| Compound | Symmetry | System | Method | Result |
|---|---|---|---|---|
| tungsten disulphide (WS2) | - | sheet | HSE | calculated widest gap near the Fermi level 2.530 eV; calculated gap between filled and empty levels 2.530 eV |
| K2PtS2 | Immm | (010) surface, 13.7 Å film | DFT-LDA | ionization energy 4.23 eV |